Calculated properties

* Au in Fm-3m, Ir on Au's site at the coherent twin boundary on (111), relative to its site in the bulk: r2SCAN (VASP) (remark: not checked against measurements) site energy (0.0 Å from the fault's middle, in hexagonal stacking) 0.064 eV, site energy (2.4 Å from the fault's middle, in cubic stacking) 0.043 eV, site energy (4.8 Å from the fault's middle, in cubic stacking) 0.007 eV
* hexagonal rhenium (Re) in P6₃/mmc, #194, indium impurity atoms dissolved: optB86b-vdW on r2SCAN geometries (remark: the same calculation in r2SCAN missed its lab check on differences between solutes) equilibrium activation energy of diffusion by vacancies, from its most stable site 4.73 eV
* initially adsorbate-free Al(111) slab with O added at an areal density of 3.6 nm⁻², recoil ejection of Al from the surface, Al given momentum along the outward surface normal, 6 Al-Al and 2 Al-O bonds to the rest of the surface, Δz = 0.61 Å below the highest atom, 0.83 nm² cell, 0 K: PBEsol on r2SCAN geometries (remark: the same calculation in r2SCAN missed its lab check on differences between elements' cohesive energies) frozen-atom removal energy (to take neutral Al far away with every atom frozen) 6.26 eV
* Sc(Me-amd)3 adsorbed on Al/Sc-terminated Al3Sc(111), Me-amd: N,N'-dimethylacetamidinate: r2SCAN+rVV10//rev-vdW-DF2 (remark: the same calculation in rev-vdW-DF2 missed its lab check on binding energies) harmonic free energy of adsorption at 10 Pa (300 °C) -0.51 eV, harmonic free energy of adsorption at 10 Pa (400 °C) -0.14 eV